DFT results

When Ta in an interstitial position in elemental silicon-I (energetically preferred configuration in each charge state) is calculated with r²SCAN, the relaxation volume (charge -1, Fermi level at the valence band top) is 3.6 Å³, the relaxation volume (charge -1, Fermi level at the conduction band bottom) is 6.5 Å³, the slope of the formation energy with tensile biaxial strain in the (001) plane (charge -1, Fermi level at the valence band top) is -28 meV/% and the slope of the formation energy with tensile strain under uniaxial stress along [110] (charge -1, Fermi level at the valence band top) is -13 meV/%.
We ran r2SCAN+rVV10 on a reorganized form of the bare monoclinic HfO2 (001) facet after HF adsorption to a coverage of 11.4 nm⁻² (1.05 nm² slab cell) (remark: a rebuilt layer, which a real surface needn't reach) and found that its number of broken back bonds in the cell is 4.
We ran r2SCAN ΔSCF on r2SCAN+rVV10 geometries on a Cl atom (in Cl3Hf; bonded to Hf, and to 2 Mo of the surface) of the adsorbed product of the step HfCl4 → HfCl3* + Cl* on 0.5 ML O(3-fold hollow)/Mo(110)-(2×1) (coverage = 0.89/nm2) (remark: its lab check passed, but had no case like this; the product may have lower forms) and found that its core-level Cl 2p3/2 binding energy (from the Fermi level, calibrated to one measured line) is 198.80 eV.
We ran HSE06 on F on O's site next to a vacancy of Si in alpha-quartz SiO2 (P3221) (charge 0, spin 1/2, about C1 symmetry, nucleus: F with 1 Si at 1.58 Å, part of the defect, 3.15 Å from the atom with the most spin) and found that its net spin on the atom (in its Voronoi cell) is -0.001 electrons.
We ran LAK on r2SCAN geometries on an In atom (bonded to 5 O at 2.09 to 2.54 Å) in amorphous indium gallium zinc oxide with an atomic ratio of In:Ga:Zn = 5:1:6 (quenched, defect-free, sample ID 1) (remark: such values missed their lab check, which had only other elements; a learned potential made the glass) and found that its quadrupole coupling C_Q of ¹¹⁵In is 275 MHz.
When the Xe + Ta system (two neutral atoms in free space) (lowest-energy state found, zero impact parameter, as a function of c.m. collision energy) is calculated with scalar-relativistic PBE0 (remark: not checked against measurements; lacks spin-orbit coupling, which matters here), the distance of closest approach (at 1 eV) is 2.486 Å, the distance of closest approach (at 3 eV) is 2.209 Å, the distance of closest approach (at 10 eV) is 1.903 Å, the distance of closest approach (at 30 eV) is 1.611 Å and the distance of closest approach (at 100 eV) is 1.289 Å.
We ran r2SCAN ΔSCF on r2SCAN+rVV10 geometries on a Cl atom (bonded to Ti; one of 4 alike) of intact adsorbed TiCl4 on TiN(111) covered by 2/3 ML O + 1/3 ML OH, both on the N sites that continue the bulk lattice (coverage = 1.08/nm2) (remark: not checked against measurements; an idealized termination) and found that its core-level Cl 2p3/2 binding-energy shift (relative to Cl bonded to Ti in gaseous TiCl4, after adding the adsorbate-free surface's work function) is -4.63 eV, its initial-state part of the Cl 2p3/2 shift (relative to Cl bonded to Ti in gaseous TiCl4, after adding the adsorbate-free surface's work function) is -2.54 eV and its final-state (screening) part of the Cl 2p3/2 shift (relative to Cl bonded to Ti in gaseous TiCl4, after adding the adsorbate-free surface's work function) is -2.09 eV.
We ran r2SCAN-D4//ωB97X-D3(BJ) on the reaction Mo(C6H6)(CO)2(g) + e⁻ → Mo(C6H6)(CO)(g) + CO⁺(g) + 2e⁻ (remark: not checked against measurements) and found that its thermochemical threshold energy at 0 K is 16.20 eV.
We ran PBE0-D3(BJ)//ωB97X-D3(BJ) on the gas-phase dissociative electron attachment e⁻ + Ru(allyl)Br(CO) → Ru(allyl)Br⁻ + CO (remark: not checked against measurements) and found that its thermochemical threshold energy at 0 K is 0.43 eV.
We ran non-spin-polarized r2SCAN+rVV10//rev-vdW-DF2 in VASP on the reaction ring-C6* → chain-C6* on Al3Ti(110) (chain-C6: a chain of bare carbon atoms, ring-C6: a ring of bare carbon atoms) (remark: the same calculation in rev-vdW-DF2 missed its lab check; these minima needn't be the lowest) and found that its forward barrier from the local minimum just before the transition state is 0.791 eV and its reverse barrier from the local minimum just after the transition state is 0.217 eV.
When an isolated 1.78 nm thick (11-20) slab of molybdenum monophosphide (P-6m2) (d = 11 ML, current parallel to [0001], T = 300 K) is calculated with r²SCAN (remark: not checked against measurements; magnetic here, unlike the bulk, perhaps spuriously; functionals differ widely on its moments), the ballistic conductance per width (Fermi level shifted by -0.2 eV) is 10.9 G₀/nm, the ballistic conductance per width (Fermi level shifted by -0.1 eV) is 10.5 G₀/nm, the ballistic conductance per width (Fermi level shifted by +0.1 eV) is 12.5 G₀/nm and the ballistic conductance per width (Fermi level shifted by +0.2 eV) is 12.9 G₀/nm.
When Pt5AgSi (P4/mmm) is calculated with r2SCAN with spin–orbit coupling + Boltzmann transport (remark: the same calculation in r2SCAN missed its lab check), the phonon-limited resistivity at 295 K (along a) is 14.9 μΩ cm, the phonon-limited resistivity at 295 K (along c) is 25.2 μΩ cm and the phonon-limited resistivity at 295 K (averaged over directions) is 17.2 μΩ cm.